An O atom (bonded to 1 In and 2 Zn; 3.08 Å from the defect) at an O vacancy holding one H (charge -1; as H on metal; the missing O was bonded to 1 In, 2 Ga and 1 Zn; nearest metals Ga at 1.8 Å, In at 2.5 Å, Ga at 2.5 Å, Zn at 2.7 Å and Zn at 2.9 Å) in amorphous InGaZnO4 of low density (5.53 g/cm³) was studied in r²SCAN (remark: not checked against measurements; a learned potential made the glass; it may ionize in a larger cell; metals trap two of the electrons, and in HSE06 such forms are almost never as stable as charge +1; includes a lasting rearrangement of the glass; without the cell's charged background, about 0.2 eV higher per unit of positive charge; with the core hole its sign may differ), where its initial-state O 1s binding-energy shift (relative to its element's mean in the defect-free film) equals -0.28 eV and its initial-state O 1s binding-energy shift (relative to the same atom without the defect) equals 0.11 eV.